Computed values

Cd$_{4}$BeSeTe$_{4}$ (I$\bar{4}$m2); SOGGA; volume 30 Å^3/atom
Cu$_{2}$Ag (P$\bar{3}$m1); EAM (force field); volume 14 Å^3/atom
Mo2SSe3 (C2/m); r²SCAN+rVV10; volume 20 Å^3/atom
MgRuGa (Pmmm), under biaxial strain of +0.8% in the (100) plane; r²SCAN+rVV10; volume 18 Å^3/atom
Fr$_{2}$MnI$_{4}$Cl$_{2}$ (I4/mmm); DFT-r2SCAN; volume 40 Å^3/atom
Mg5ZnO6 (P-4m2), at 6 GPa; PET-OMAD-S (machine-learned potential); volume 14 Å^3/atom
Ti$_{3}$MoSi$_{2}$ (Fmm2); MACE-MPA-0 (machine-learned potential); volume 15 Å^3/atom
CdHgZnS$_{3}$ (Imm2); DFT-PBEsol; volume 23 Å^3/atom
Mn3HgTe4 (P1), -1.5% uniaxial strain along [010]; PET-OMat-S (machine-learned potential); volume 33 Å^3/atom
Pt$_{5}$Cd (Cmmm); DFT-PBEsol; volume 15 Å^3/atom
ZrSe$_{2}$ (R$\bar{3}$m); GFN1-xTB (tight binding) (remark: doubtful: it relaxed to a cell whose proportions differ from the given one's by over 8%); volume 25 Å^3/atom
Sc$_{2}$HfN$_{3}$ (Immm); DFT-HSE06; volume 11 Å^3/atom